{"formula": "Ta2Si", "sg": "I4/mcm", "case": "Ir substituting for Si, 1 in 8", "xc": "HSE06", "density of states within about 0.4 eV of the Fermi energy [states/eV per atom]": 0.420}